Simulation summary

[DFT-r2SCAN] MnFe2Ru [I4/mmm, No. 139]: minimum Fe–Fe interatomic distance = 2.60 angstrom, closest Mn–Ru contact distance = 2.60 angstrom
[DFT-r2SCAN] Ag2AuV3S6 [P-62m, No. 189]: closest V–S contact distance = 2.35 angstrom, closest Au–S contact distance = 2.36 angstrom, closest Ag–S contact distance = 2.38 angstrom
[DFT-r2SCAN] La4AgAu3 [Pmm2]: closest Ag–Au contact distance = 3.07 angstrom, minimum Au–Au interatomic distance = 3.14 angstrom, closest La–Au contact distance = 3.17 angstrom, closest La–Ag contact distance = 3.20 angstrom
[DFT-r2SCAN] Ca2MgZn3Sn4 [P-4m2, No. 115]: closest Zn–Sn contact distance = 2.56 angstrom, closest Mg–Sn contact distance = 2.82 angstrom, closest Ca–Zn contact distance = 3.47 angstrom
[DFT-r2SCAN] KTmSiS4 [P21, No. 4]: closest Si–S contact distance = 2.10 angstrom, closest Tm–S contact distance = 2.74 angstrom, closest K–S contact distance = 3.20 angstrom
[DFT-r2SCAN] Ag5Cu3F12 [P-62m, No. 189]: closest Cu–F contact distance = 1.88 angstrom, closest Ag–F contact distance = 2.47 angstrom
[r2SCAN+rVV10] Th4PSe4 [C2/m, No. 12]: closest Th–P contact distance = 2.81 angstrom, closest Th–Se contact distance = 2.97 angstrom
[DFT-r2SCAN] Ca2ScPd3 [P4/mmm, No. 123]: closest Sc–Pd contact distance = 2.82 angstrom, closest Ca–Pd contact distance = 3.00 angstrom
[DFT-r2SCAN] NbPdSi [Pnma, No. 62]: closest Pd–Si contact distance = 2.42 angstrom, closest Nb–Si contact distance = 2.69 angstrom
[DFT-r2SCAN] La5Rh2Ga5 [C2/m, No. 12]: closest Rh–Ga contact distance = 2.56 angstrom, closest La–Rh contact distance = 2.59 angstrom, minimum Ga–Ga interatomic distance = 2.73 angstrom, closest La–Ga contact distance = 3.06 angstrom
[DFT-r2SCAN] Ba3Ag2Au4 [C2/m, No. 12]: closest Ag–Au contact distance = 2.77 angstrom, closest Ba–Au contact distance = 3.48 angstrom
[DFT-r2SCAN] sodium hexafluoroiridate(IV) [P42/mnm, No. 136]: closest Ir–F contact distance = 1.93 angstrom, closest Na–F contact distance = 2.23 angstrom